First-principles data

Formula	Space group	Case	Functional	Remark	Result
loss of one N atom from adsorbed HCN to the surface, forming CH* and N*, on Al-terminated CuAl₂(001) (θ phase)	-	-	RPBE//rev-vdW-DF2	the surface itself rearranges	activation barrier from the adsorbed reactant 1.00 eV
one tantalum atom incorporated on the niobium sublattice of NbSi₂ at 1.2 Å below the silicon-terminated (10-12) face	-	-	rev-vdW-DF2	this method missed its lab check on pure metals	substitution energy (Ta taken from solid Ta, Nb returned to solid Nb) 0.25 eV; segregation energy (from the like site 4.1 Å deep, negative if this site is favored) 0.03 eV
[Ni(C₃H₅NO₂S)(H₂O)₃] in water	-	octahedral, triplet, ligand bound by 1 amine N, 1 carboxyl O and 1 thiol S; ligand, in any protonation state: L-cysteinate	B3LYP-D4/C-PCM with no outer waters	-	O-H bond length of the most positive H 0.971 Å; zero-point energy 426.8 kJ/mol; coordination number of Ni 6
amorphous multicomponent oxide with In, Ga and Zn cations in a mole ratio of 1:3:6	-	Zn atom (bonded to 5 O; 3.81 Å from the defect) at an O vacancy holding one H (charge -1; as H on metal; the missing O was bonded to 2 Ga and 1 Zn; nearest metals Ga at 1.8 Å, Zn at 2.0 Å, Ga at 2.4 Å, Zn at 2.5 Å and Zn at 3.1 Å)	r2SCAN	not checked against measurements; a learned potential made the glass; it may ionize in a larger cell; metals trap two of the electrons, and in HSE06 such forms are almost never as stable as charge +1; without the cell's charged background, about 0.2 eV higher per unit of positive charge; with the core hole its sign may differ	initial-state Zn 1s binding-energy shift (relative to its element's mean in the defect-free film) -0.07 eV; initial-state Zn 1s binding-energy shift (relative to the same atom without the defect) -0.03 eV
amorphous In₂O₃	-	In atom (bonded to 6 O at 2.09 to 2.24 Å), quenched structure 1, no defects	r2SCAN with semicore states	such values missed their lab check, which had only other elements; a learned potential made the glass	quadrupole coupling C_Q of ¹¹⁵In -106 MHz
two-atom system of uncharged N and Na in free space	-	lowest-lying state found, measured from the free-atom dissociation limit	scalar-relativistic ωB97M-V	not checked against measurements	interaction energy (0.7 Å apart) 72.53 eV; interaction energy (0.8 Å apart) 44.73 eV; interaction energy (0.9 Å apart) 29.04 eV; interaction energy (1 Å apart) 19.61 eV; interaction energy (1.1 Å apart) 13.50 eV; interaction energy (1.2 Å apart) 9.328 eV
gas-phase dissociation GeMe(OH) → Ge(OH) + CH3	-	-	PBE0-D3(BJ)//ωB97X-D3(BJ)	not checked against measurements	bond dissociation energy at 0 K 2.72 eV
Nb₇P₄	No. 12	relaxed using the r2SCAN functional, b the shortest axis and a the longest	r2SCAN + Boltzmann transport with a constant relaxation time	this method missed its lab check on Hall coefficients for a constant mean free path	ordinary weak-field Hall coefficient at 295 K (negative if electron-like) (averaged over directions) -4.68 ×10⁻¹⁰ m³/C
180°-twisted SnSe₂ bilayer with AbC CbA stacking	-	atomic planes listed from the bottom, A/B/C for anions and a/b/c for cations	rev-vdW-DF2	not checked against measurements; sensitive to the choice of valence shells	energy relative to AbC AcB stacking 107.55 meV per unit cell; interlayer spacing between the facing atomic planes 3.804 Å
zirconium tin carbide MAX phase	No. 194	structure optimized with r2SCAN	r2SCAN + SOC	-	mean Fermi velocity 7.11 ×10⁵ m/s
otherwise clean GaN(10-10)	-	band of the bend of NH bonded to three Ga (2 modes per cell) at the reacting site before the step H* + H* → H2(g) (at two bonded surface atoms (Ga-H and N-H)), supercell cross-section 1.3 nm²	rev-vdW-DF2	-	harmonic wavenumber (intensity-weighted mean) 927 cm-1
amorphous multicomponent oxide with In, Ga and Zn cations in a mole ratio of 1:3:2	-	Ga atom (bonded to 4 O; 3.05 Å from the defect) at an O vacancy (charge 0; the missing O was bonded to 1 Ga and 3 Zn; nearest metals Zn at 1.4 Å, Ga at 1.6 Å, Zn at 2.0 Å, Zn at 2.0 Å and Ga at 3.1 Å)	HSE06 on r2SCAN geometries	such values missed their lab check; a learned potential made the glass	quadrupole coupling C_Q of ⁷¹Ga 14.7 MHz
W-substituted SnO₂ (P42/mnm, 2.08% of the Sn sublattice, dopant concentration 5.7×10²⁰ cm⁻³)	-	regularly spaced neutral dopants, constrained to the pristine r2SCAN cell	r2SCAN	the same calculation in HSE06 missed its lab check	change from spin-orbit coupling in the optical effective mass (undoped host with as many electrons in rigid bands) 0.0 %
polar orthorhombic (Pca21) ZrO2 with Al on 6.25% of the cation sites and compensating vacancies on 1.56% of the O sites	-	(111) film at +1% biaxial strain, one quasi-random Zr30Al2O63 cell, single domain, axis 1 the long one and 3 along the polarization as counted from fluorite	LDA	not checked against measurements	piezoelectric constant e33 -1.49 C/m²; piezoelectric constant e31 -0.97 C/m²; piezoelectric constant e32 -1.87 C/m²; piezoelectric constant e15 -0.21 C/m²; piezoelectric constant e24 1.22 C/m²
hydrogenated amorphous silicon carbonitride (SiCN:H) with 39% H (modelled as Si36N22C28H54)	-	reaction Si-CH3 + CH3OH → Si-OCH3 + CH4 of one molecule with one Si-CH3 bond, at one 1.87 Å bond picked for a low transition state, with the attacked Si bonded to 2 N and 2 C, and the leaving C to 3 H and 1 Si at angles of 109°, 110° and 114° to the bond	r2SCAN+rVV10	this method missed its lab check on reaction energies; the glass is a bond-switching model	free energy of reaction (each gas at 1 bar, with the by-product removed to the gas, 25 °C) -1.44 eV; free energy of reaction (each gas at 1 bar, with the by-product removed to the gas, 400 °C) -1.29 eV; free energy of reaction (each gas at 1 bar, with the by-product removed to the gas, 900 °C) -1.08 eV
gaseous TaCl5(py)	-	py: pyridine	PBE0-D3(BJ)	-	shortest Ta-Cl distance (centre to ligand) 2.270 Å; longest Ta-Cl distance (centre to ligand) 2.329 Å; Ta-N distance (centre to ligand) 2.347 Å; intrinsic atomic orbital charge on the central Ta 1.32 e; Bader charge on the central Ta 2.69 e
an extra Rh atom in amorphous Ru72B28	-	relaxed from the largest voids, mean over sites	RPBE on r2SCAN geometries	the same calculation in r2SCAN missed its lab check; a learned potential made the glass; other atoms move most in some hops; single hops understate the barrier to diffusion	barrier of the easiest single hop 1.43 eV
clean Ru(0001) surface	-	hexamethyldisilazane adsorbed, simulation cell cross-section 1.01 nm²	transition-state theory on r2SCAN+rVV10	-	Arrhenius activation energy of molecular desorption (250 °C) 1.04 eV; log10 of the prefactor of molecular desorption in s⁻¹ (250 °C) 17.5; log10 of the rate constant of molecular desorption in s⁻¹ (150 °C) 5.1; log10 of the rate constant of molecular desorption in s⁻¹ (250 °C) 7.5; log10 of the rate constant of molecular desorption in s⁻¹ (350 °C) 9.1; log10 of the rate constant of molecular desorption in s⁻¹ (450 °C) 10.2
amorphous Si2N2O	-	one Ar atom, at one cell's bottleneck, in a ring of 5 Si, 4 N and 1 O atoms, centred 2.05 Å from the nearest atom of the undisturbed glass, closest contact Ar to Si 2.43 Å	r2SCAN+rVV10	a learned potential made the glass	length of the hop over the barrier 5.2 Å; largest net move of an atom of the glass in the hop over the barrier 0.7 Å; barrier of that single hop from its shallower side (at coarser settings) 2.06 eV; barrier of that single hop from its deeper side (at coarser settings) 3.43 eV
W at the Σ13 (431)[-111] symmetric tilt grain boundary in bcc Mo	-	substituting for Mo 1.7 Å from the boundary plane, one solute atom per 1.01 nm²	r2SCAN	this method missed its lab check	segregation energy from a substitutional site in bulk Mo (negative if bound) 0.14 eV
two-atom system of uncharged He and Mo in free space	-	lowest-lying state found, measured from the free-atom dissociation limit	scalar-relativistic PBE0	not checked against measurements	interaction energy (0.07 Å apart) 9955.7 eV; interaction energy (0.1 Å apart) 5812.4 eV; interaction energy (0.125 Å apart) 4022.9 eV; interaction energy (0.15 Å apart) 2914.7 eV; interaction energy (0.2 Å apart) 1698.8 eV; interaction energy (0.25 Å apart) 1101.6 eV
bare (100) face of TiN	-	reaction SiMe3Cl → SiMe3* + Cl* (SiMe3Cl = chlorotrimethylsilane), lateral cell area 1.16 nm², under 10 Pa of gas	transition-state theory on optB88-vdW//r2SCAN+rVV10	r2SCAN+rVV10 missed its lab check on sticking probabilities; its electronic state is in doubt	Arrhenius activation energy of the reaction from the adsorbed state (250 °C) 0.86 eV; log10 of the rate constant of the reaction from the adsorbed state in s⁻¹ (250 °C) 4.1; log10 of the reverse rate constant in s⁻¹ (250 °C) 2.3; log10 of the forward rate per site in s⁻¹, ignoring the reverse reaction (250 °C) -1.9
two-atom system of uncharged Sc and Lu in free space	-	lowest-lying state found, measured from the free-atom dissociation limit	scalar-relativistic Hartree-Fock	not checked against measurements	interaction energy (2.2 Å apart) 2.179 eV; interaction energy (2.4 Å apart) 0.797 eV
amorphous In-Ga-Zn oxide (In:Ga:Zn = 1:1:4)	-	O atom (bonded to 2 In and 1 Ga; 3.30 Å from the defect) at an O vacancy (charge 0; the missing O was bonded to 1 In, 1 Ga and 1 Zn; nearest metals In at 1.9 Å, Zn at 2.0 Å, Ga at 2.0 Å, Zn at 3.2 Å and Zn at 3.3 Å)	r2SCAN	such values missed their lab check; a learned potential made the glass; it may ionize in a larger cell	quadrupole coupling C_Q of ¹⁷O 3.94 MHz; field-gradient asymmetry η 0.36
gas-phase reaction Ta(SiMe3)Cl4 → TaCl4 + SiMe3	-	-	a collision-limit estimate on r2SCAN-D4//PBE0-D3(BJ)	not checked against measurements	log10 of an upper bound on the high-pressure rate constant in s⁻¹ (200 °C) -1.4; log10 of an upper bound on the high-pressure rate constant in s⁻¹ (300 °C) 2.2; log10 of an upper bound on the high-pressure rate constant in s⁻¹ (400 °C) 4.7
one N2 molecule on free-standing monolayer 1H-MoS2 with one Mo vacancy	-	-	RPBE-D3(0) on r2SCAN+rVV10 geometries	r2SCAN+rVV10 missed its lab check on the few such cases measured; the gas bonds to the opening on its way, and may stay there; partly strain, at r2SCAN+rVV10's lattice constant	energy relative to the free gas (at the transition state for passing through) 3.76 eV; barrier to pass through the sheet from its physisorption well 3.86 eV
V_O near the a-Al₂O₃/a-InGaZn₄O₇ interface	-	d = 5.0 Å from interface 1 into a-InGaZn₄O₇, first shell 1 Ga / 3 Zn	HSE06	one site in one model	net spin moment (charge state +2) 0.00 μB; shortest distance across the vacancy, Zn-Zn (charge state +2) 3.39 Å
Ge(110) surface with each topmost Ge atom bonded to one H atom	-	etch step (*Ge)(*GeH)2GeH + HBr(g) → (*Ge)(*GeH)GeHBr + *GeH2 (HBr breaking the Ge-Ge chain bond), supercell cross-section 1.36 nm²	r2SCAN+rVV10	-	zero-point correction to the activation barrier (from the adsorbed state) -0.04 eV; zero-point correction to the transition-state energy (relative to the separated reactants) -0.02 eV; zero-point correction to the adsorption energy before reaction 0.02 eV; zero-point correction to the reaction energy (from the separated reactants to the product) 0.07 eV
pseudomorphic Al on Pd(110)	-	2 monolayers	r2SCAN+rVV10	the program warned about an electronic state; the slab's magnetism may be an artefact	work function 4.44 eV; shortest distance from the first layer to substrate Pd 2.51 Å; Bader charge per atom of the first layer 1.49 e; magnitude of the top layer's Hirshfeld spin moment per atom 0.01 μB
fcc gold	-	migration of the Ge(Au)–V(Au) pair, path: the lowest for long-range travel	RPBE	a rival form or path lies close; the same calculation in PBEsol missed its lab check	lowest principal value of the saddle's elastic dipole less the ground state's orientation average (positive if it expands the crystal) 0.8 eV; middle principal value of the saddle's elastic dipole less the ground state's orientation average (positive if it expands the crystal) 0.9 eV; highest principal value of the saddle's elastic dipole less the ground state's orientation average (positive if it expands the crystal) 4.2 eV
electron-impact fragmentation of free [NbF₅]2 into the NbF₅⁺ cation and the NbF₅⁻ anion	-	-	r2SCAN-D4//ωB97X-D3(BJ)	not checked against measurements	thermochemical threshold energy at 0 K 12.61 eV
zircon-type hafnium orthosilicate	-	P-on-Si substitution (P(Si)), M_tot = 1 μ_B at q = 0, M_tot = 0 μ_B at q = -1	HISS + one-dimensional multiphonon theory with HSE06 coupling	one charge is never the lowest (negative U); it has rearranged away from the named sites; one vibration describes it poorly; other routes probably dominate; depends on where the coupling is taken; such values missed their lab check badly, and real capture can be far faster	direct multiphonon capture cross-section at 300 K (hole capture at charge -1) 1.4e-23 cm²